First-principles data

[r²SCAN] monoclinic Tb4Fe2O9 (#14): shear modulus = 58 GPa, Young modulus = 150 GPa
[r2SCAN+rVV10] rhombohedral Sb2O3F3 (#155): shear modulus = 14 GPa, Young modulus = 37 GPa